How well do first-principles methods describe cubic SrHfO3?

### Lattice constant a
| source | value | notes |
|---|---|---|
| DFT (PBEsol) | 4.096 Å | calculated |
| DFT (r2SCAN) | 4.106 Å | calculated |
| DFT (PBE) | 4.139 Å | calculated |
| DFT (LDA) | 4.064 Å | calculated |
| measured | 4.08 Å | E2_1 (perovskite type), listed as cubic, diffraction |

### Band gap
| source | value | notes |
|---|---|---|
| GW (G₀W₀@PBEsol) | 5.50 eV | calculated |
| DFT (PBE) | 3.76 eV | calculated |
| DFT (r2SCAN) | 4.34 eV | calculated |
| DFT (PBEsol) | 3.69 eV | calculated |
| mBJ | 5.21 eV | calculated |
| HSE03 | 5.04 eV | calculated |
| revPBE | 3.85 eV | calculated |
| DFT (LDA) | 3.63 eV | calculated |
| PBEsol+U | 3.72 eV | calculated |
| GW (G₀W₀@LDA) | 5.79 eV | calculated |
| PBE0@PBE | 6.23 eV | calculated |
| AM05 | 3.70 eV | calculated |
| MS2 | 3.98 eV | calculated |
| hybrid DFT (HSE06) | 5.31 eV | calculated |
| measured | 6.1 eV | cubic perovskite |